Ca3LaH9 [P3m1] by HISS → computed band gap by HISS 2.35 eV, computed excess of the least direct gap over the band gap by HISS 0.38 eV
cadmium orthosilicate (Cd2SiO4) [Pnma, no. 62] by HISS → computed band gap by HISS 4.30 eV, computed excess of the least direct gap over the band gap by HISS 0.00 eV
magnesium acetylide (MgC2) [P42/mnm, no. 136] by HISS → computed band gap by HISS 4.29 eV, computed excess of the least direct gap over the band gap by HISS 0.14 eV
Cd2Na3O6Sb [Fddd, no. 70] by HISS → computed band gap by HISS 3.94 eV, computed excess of the least direct gap over the band gap by HISS 0.23 eV
Ba2LuZrHO5 [Pmma] by HISS → computed band gap by HISS 5.72 eV, computed excess of the least direct gap over the band gap by HISS 0.01 eV
Al2Ca3Li2Mg2N6 [P21/c, no. 14] by HISS → computed band gap by HISS 4.51 eV, computed excess of the least direct gap over the band gap by HISS 0.00 eV
B13N11 [C2/m, no. 12] by HISS → computed band gap by HISS 2.01 eV, computed excess of the least direct gap over the band gap by HISS 0.00 eV
Be4S5Zn [P21, no. 4] by HISS → computed band gap by HISS 5.27 eV, computed excess of the least direct gap over the band gap by HISS 0.12 eV